DFT results

La3Si2N3O4 (Immm, #71), (001) biaxial strain, ε = +2.25% by vdW-DF-cx => average electron effective mass 0.53 m₀
RuRhCo2 intermetallic (R-3m, #166) by PBE => DOS within ~0.2 eV of EF 1.375 states/eV per atom, mean Fermi speed 3.516 10⁵ m/s, near-EF spin polarization -16.09 %, largest local spin magnetic moment μ_spin 1.300 μB